compound; symmetry; system; method; density of states within about 0.2 eV of the Fermi level [states/eV per atom]
hafnium niobium nitride HfNb₂N; P4/nmm; (100) face, 6.5 Å film; r2SCAN; 0.871